formula, space group, method, result
BaIn2Si3O10, P21/m, r2SCAN meta-GGA, "electron DOS mass mde 0.43 m0; NC (300 K) 7.1e+18 per cm³; energy distance from the lowest conduction band to the next 1.09 eV; hole effective mass 6.0 m0; m*_DOS,h 7.8 m0; NV (300 K) 5.5e+20 per cm³"
tetragonal NbAu₈, I4/mmm, r2SCAN meta-GGA, "resistivity × MFP, worst axis 15.9 ×10⁻¹⁶ Ω m²"
monoclinic RbFe₂PdCl₈, C2/m, r2SCAN+U+rVV10, electron occupation of the 3p subshell per chlorine atom 5.5; normalized first moment of the occupied Cl 3p projected density of states about the VBM -3.34 eV
Heusler Co₂FeSi, -, r2SCAN meta-GGA, interband contribution to ε2 at 0.5 eV 1.5; interband contribution to ε2 at 0.75 eV 0.49; interband contribution to ε2 at 1 eV 0.33; interband contribution to ε2 at 1.25 eV 0.29; interband contribution to ε2 at 1.5 eV 2.5; interband contribution to ε2 at 2 eV 22
monoclinic In₇Sn₅Bi, Cm, r2SCAN meta-GGA, minimum In–In interatomic distance 2.97 angstrom; In–Sn nearest-neighbor distance 2.99 angstrom; minimum Sn–Sn interatomic distance 3.00 angstrom; Sn–Bi nearest-neighbor distance 3.14 angstrom
Fr2CeAg2Te4, C2/m, r2SCAN+rVV10, energy above the convex hull 0.0 meV/atom; mass density 6.70 g/cc; SOC-corrected formation energy -1.026 eV/atom
cubic VCrMn₂, Fm-3m, r2SCAN meta-GGA, magnetic moment on the vanadium atom -2.08 μB; magnetic moment on the chromium atom -2.98 μB; magnetic moment on the manganese atom 3.35 μB
monoclinic Ag₂(SO₄)F, C2, r2SCAN+rVV10, shear modulus of elasticity 23.3 GPa; Young modulus 62.5 GPa; Poisson's ratio 0.34; mass density 5.50 g/cc; bulk modulus B 60.9 GPa; A^U 1.4